DFT results

## TiNbGe (P-62m), (10-10) surface, 5.9 Å film
DFT (r2SCAN) results
density of states within about 0.2 eV of the Fermi level: 1.163 states/eV per atom

## Sn3IrCa (#107)
MVS results
density of states within about 0.2 eV of the Fermi level: 0.345 states/eV per atom

## 2H-VS2
rev-vdW-DF2 results
density of states within about 0.2 eV of the Fermi level: 0.561 states/eV per atom
spin polarisation near the Fermi level: -34.80 %
largest spin moment on one atom: 0.702 μB

## NiTaGe (#62), (001) surface, 14.2 Å film
HSEsol results
density of states within about 0.2 eV of the Fermi level: 0.466 states/eV per atom